{"formula": "the reaction Ru(PhEt)(chd)* + O* → Ru(cyclo[CH2CHCHCHCHCH])(PhEt)* + OH* on Ru(10-15)", "case": "PhEt: ethylbenzene, chd: 1,3-cyclohexadiene", "xc": "rev-vdW-DF2", "remark": "this method missed its lab check; a bond is so stretched that an adsorbate may be little more than its pieces; the barrier may be far too high, as the path may not begin at the reactant's lowest pose", "activation barrier from the separately adsorbed reactants [eV]": 1.47}
{"formula": "the reaction MoO2(CH3)Br* + H* → MoO2Br* + CH4* on Mo(111)", "xc": "r2SCAN+rVV10//rev-vdW-DF2", "remark": "the same calculation in rev-vdW-DF2 missed its lab check", "activation barrier from the separately adsorbed reactants [eV]": 1.02}
{"formula": "surface step CH2CHCCH* + O* → CHCHCCH* + OH* on the (211) face of iridium", "xc": "optB88-vdW//rev-vdW-DF2", "remark": "the same calculation in rev-vdW-DF2 missed its lab check", "activation barrier from the separately adsorbed reactants [eV]": 1.52}
{"formula": "Ru(CH3CH(CH2)CH3)F4* + H* → RuF4* + CH3CH(CH3)CH3* on the Al-terminated RuAl(100) surface", "xc": "optB88-vdW//rev-vdW-DF2", "remark": "the same calculation in rev-vdW-DF2 missed its lab check; the saddle is only one stage's, and another may be higher; a much lower path may exist; DFT didn't follow the whole path", "activation barrier from the separately adsorbed reactants [eV]": 1.31}
{"formula": "the reaction Cu(dmap)* + H* → Cu* + Hdmap* on Al-terminated θ-CuAl2(001)", "case": "Hdmap: 1-dimethylamino-2-propanol, dmap: 1-dimethylamino-2-propoxide", "xc": "optB88-vdW//rev-vdW-DF2", "remark": "the same calculation in rev-vdW-DF2 missed its lab check; the saddle is only one stage's, and another may be higher; DFT didn't follow the whole path", "activation barrier from the separately adsorbed reactants [eV]": 1.87}
{"formula": "reaction Rh(EtCp)(chd)* + O* → Rh(cyclo[C(CHCH3)CHCHCHCH])(chd)* + OH* on Rh(211)", "case": "chd: 1,3-cyclohexadiene", "xc": "rev-vdW-DF2", "remark": "this method missed its lab check", "activation barrier from the separately adsorbed reactants [eV]": 2.56}